Simulation summary

Compound; Space group; Method; Result
Mn11Pd21; P4/mmm; DFT (r2SCAN); "Js 0.52 T; spin polarisation at the Fermi level -16 %"
ZrTiIr2As2; Pm; DFT (r2SCAN); "electron occupation of the 4s subshell per arsenic atom 1.6; VBM-referenced center of mass of the occupied As 4s partial DOS -11.73 eV; electron occupation of the 4p subshell per arsenic atom 3.7; VBM-referenced center of mass of the occupied As 4p partial DOS -3.93 eV"
CeCuSbH; P3m1; DFT (r2SCAN); "mn* parallel to the (001) plane 4.0 m₀; conduction-band effective mass along c 3.0 m₀"
Li2HfTiIr2Sn2; P-4m2; DFT (r2SCAN); average electron effective mass 1.10 m₀
C12H16N2O2S; P-1; hybrid DFT (HSE06); computed band gap Eg 4.75 eV
RbNi(CN)2Br; I4/mmm; r2SCAN shifted to the HSE06 gap; "RI at 589 nm (polarization ⊥ c) 1.79; refractive index for 589 nm light polarised parallel to the c-axis 1.89"
Tl3AsPo3; R3m; r2SCAN+rVV10; formation energy -0.12 eV/atom
NiMnTaO6; P42nm; r2SCAN+U; "electric field gradient (EFG) Vzz at nickel nuclei -6.35 ×10²¹ V/m²; (Vxx − Vyy)/Vzz at the Ni site 0.10; Ni NQCC (absolute value) 24.9 MHz; highest zero-field quadrupole resonance frequency of the Ni nuclei 12.5 MHz; electric field gradient (EFG) Vzz at manganese nuclei 1.91 ×10²¹ V/m²; (Vxx − Vyy)/Vzz at the Mn site 0.85"
RhIr2Ga3; P4/mmm; DFT (r2SCAN); "nearest-neighbour Rh–Ga distance 2.60 Å; nearest-neighbour Ir–Ga distance 2.62 Å"
Ca2B8O15; P-1; DFT (r2SCAN); net spin moment 0.04 Bohr magnetons per atom
Sc8CTe3S3; R-3m; DFT (r2SCAN); "imaginary part of the interband dielectric function at 3 eV 7.7; imaginary part of the interband dielectric function at 5 eV 6.7"
RbTlCoO3; P-1; r2SCAN+U; "nearest-neighbour Co–O distance 1.92 Å; nearest-neighbour Tl–O distance 2.17 Å; nearest-neighbour Rb–O distance 2.77 Å"
CuTiTeO6; C2/c; r2SCAN+U; Curie–Weiss temperature -14 K
Ca8GaSn2; C2/m; DFT (r2SCAN); mean atomic volume 32.4 Å3/atom
Mn12N5; P-31m; DFT (r2SCAN); "shear modulus 78.9 GPa; elastic modulus 186 GPa; Poisson's ratio ν 0.18; density 6.20 g/cm³; bulk modulus 96.1 GPa; elastic anisotropy (universal index) 0.01"
Y4RuCd; F-43m; DFT (r2SCAN); "average Y Bader charge 1.10 e; average Ru Bader charge -2.83 e; average Cd Bader charge -1.50 e"